formula & space group & case & functional & remark & result \\
\hline
rutile TiO2 with 1 Be for Ti and 2 F for O in 8 formula units & - & lowest arrangement found, stress-free, space group Cm, the ideal rutile cell's axes a ≤ b & r2SCAN+rVV10 & not checked against measurements; the cell is polar, so this may be a frozen ferroelectric's response; undoped rutile TiO2 comes out much too soft; includes local shifts around the defects & ionic dipole moment per unit volume from formal charges 14.0 μC/cm² \\
polar orthorhombic (Pca21) Hf0.5Zr0.5O2 with Mg on 3.12% of the cation sites and compensating vacancies on 1.56% of the O sites & - & (001) film at -1% biaxial strain, one quasi-random Zr16Hf15MgO63 cell, lowest unconstrained path found for polarization reversal in 32 formula units & HSE06 on r2SCAN+rVV10 geometries & not checked against measurements; the path passes a structure below both polar states & barrier height for polarization switching 35.4 meV per formula unit \\
second intermediate in the aqueous cleavage of the Si-Si bond of SiH(SiH3)2-SiH3 (a cluster model of silicon) by OH⁻ & - & 3 further explicit waters, etchant at 1 mol/L, associative path; at this point: with the bond broken and a new group on the center & B3LYP-D4/C-PCM & - & Si(central)–Si(leaving) bond length 4.039 Å; Si–O distance to the incoming group 1.672 Å; entering group–reaction centre–leaving group bond angle 48 deg \\
rhombohedral lanthanum aluminate & R$\bar{3}$c, no. 167 & As substitutional on Al & DD-RSH-CAM & r2SCAN misplaces the host's 4f levels; the host's gap may be too wide & transition level (0/2+) above E$_v$ 4.68 eV; transition level (0/2+) below E$_c$ 1.71 eV \\
a-WO$_3$ with 4.1 OH/nm² (W native oxide model) & - & bis(ethylcyclopentadienyl)ruthenium adsorbed on a full inhibitor layer of acetic acid (bound by AcOH + OH* → C2H3O2* + H2O; 3.4 per nm²), less one molecule per cell,, 1.46 nm² surface unit cell & transition-state theory on rev-vdW-DF2//r2SCAN+rVV10 & not checked against measurements; its electronic state is in doubt; one patch of a glass that a learned potential made; with estimated vibrations & Arrhenius E$_a$ for molecular desorption at 250 °C 0.77 eV; log10[k$_{des}$,mol (s⁻¹)] at 150 °C 9.1; log10[k$_{des}$,mol (s⁻¹)] at 250 °C 10.8; log10[k$_{des}$,mol (s⁻¹)] at 350 °C 12.0 \\
a 6-atom Mo cluster on Rh(111) & - & lowest form found, unreacted with the surface & RPBE & the same calculation in r2SCAN+rVV10 missed its lab check; rests on an intact structure that is metastable against reacting with the surface & reaction energy for dissociation into adsorbed fragments of 4 and 2 atoms 0.98 eV \\
WF$_2$⁺ formation from gas-phase WF$_2$Cl (e⁻ + WF$_2$Cl → WF$_2$⁺ + Cl + 2e⁻) & - & - & PBE0-D3(BJ)//ωB97X-D3(BJ) & not checked against measurements & thermodynamic threshold energy at 0 K 12.58 eV \\
C (carbon) & Fd$\bar{3}$m, no. 227 & substitutional Be impurity, net magnetization 3 μB (q = +1), 2 μB (q = 0) & HSE06 & the spin is unsure; the carrier changes its orbital on the way; such barriers missed their lab check, and real ones can be far lower & classical barrier for hole capture at charge state 0 (configuration-coordinate diagram) 0.02 eV; Marcus hole-capture barrier, q = 0 0.02 eV \\
WFCl$_3$⁺ formation from gas-phase WFCl$_4$ (e⁻ + WFCl$_4$ → WFCl$_3$⁺ + Cl + 2e⁻) & - & - & ωB97M-V//ωB97X-D3(BJ) & not checked against measurements & thermodynamic threshold energy at 0 K 11.27 eV \\
gas-phase dissociative electron attachment e⁻ + GaMe2(OiPr) → GaMe(OiPr) + CH3⁻ & - & - & r2SCAN-D4//ωB97X-D3(BJ) & not checked against measurements & thermodynamic threshold energy at 0 K 3.05 eV \\
surface reaction Hf(NH)I3(ads) → Hf(HI)NI2(ads) on HfN(100) with Hf/N termination & - & - & rev-vdW-DF2 & this method puts whole depositions too far uphill; the program warned about an electronic state & reaction energy at infinite separation of the adsorbed species 3.03 eV \\
gas-phase ion-pair formation e⁻ + InMe(OEt) → In(OEt)⁺ + CH3⁻ + e⁻ & - & - & CCSD(T)//ωB97X-D3(BJ) & not checked against measurements & thermodynamic threshold energy at 0 K 8.88 eV \\
surface-hydroxylated anatase TiO$_2$(001) (4.7 OH_t/nm²) & - & Cl atom (in Cl3Hf; bonded to Hf; Cl-Hf 2.34 Å) of the adsorbed product of the step O-H* + HfCl4 → O-HfCl3* + HCl, surface concentration Γ = 0.78 nm⁻² & r2SCAN on r2SCAN+rVV10 geometries & the real surface's full reconstruction is left out; the product may have lower forms & Bader charge on Cl in the ground state -0.61 e; Bader charge on Cl in the core-hole state, including the charge of the hole 0.11 e; Bader electron gain ΔN of the adsorbate in response to core ionization (overestimates the transferred charge) 0.16 \\
bare Ge(100), with buckled dimers (p(2×2)) & - & etch step COF2(g) → COF (on 1 Ge) + F (on 1 Ge) (COF2 breaking its C-F bond), 1.28 nm² cell & transition-state theory on rev-vdW-DF2//r2SCAN+rVV10 & not checked against measurements & log10 of the rate of passage through the TS in s⁻¹ per free site from the gas-phase reactant at 1 Torr and 25 °C 4.1; log10 of the rate of passage through the TS in s⁻¹ per free site from the gas-phase reactant at 1 Torr and 250 °C 2.4; log10 of the rate of passage through the TS in s⁻¹ per free site from the gas-phase reactant at 1 Torr and 600 °C 1.7; base-10 logarithm of the first-order rate constant in s⁻¹ for reaction of the adsorbed reactant at 25 °C 9.5; base-10 logarithm of the first-order rate constant in s⁻¹ for reaction of the adsorbed reactant at 250 °C 10.9; base-10 logarithm of the first-order rate constant in s⁻¹ for reaction of the adsorbed reactant at 600 °C 11.6 \\
gaseous ZrCl3(NHMe) & - & - & PBE0-D3(BJ) & - & coordination bond length Zr-Cl, central atom to ligand 2.338 Å; coordination bond length Zr-N, central atom to ligand 1.978 Å; intrinsic atomic orbital charge on the central Zr 1.32 e; atoms-in-molecules (AIM) charge of the central Zr atom 2.38 e \\
single Cu adatom on 4H-SiC(0001), with one H on each top Si atom & - & - & transition-state theory on HSE06//r2SCAN+rVV10 with r2SCAN+rVV10's prefactor & the same calculation in r2SCAN+rVV10 missed its lab check on barriers; only a scale, as the barrier is under 3 kT & single-path hopping rate in the most favorable direction at 25 °C 6.7e+11 s⁻¹; single-path hopping rate in the most favorable direction at 100 °C 7.8e+11 s⁻¹; single-path hopping rate in the most favorable direction at 250 °C 9.1e+11 s⁻¹; single-path hopping rate in the most favorable direction at 400 °C 1e+12 s⁻¹ \\